4H(b)-tantalum(IV) selenide / TM / density of states within about 0.4 eV of the Fermi level: 0.547 states/eV per atom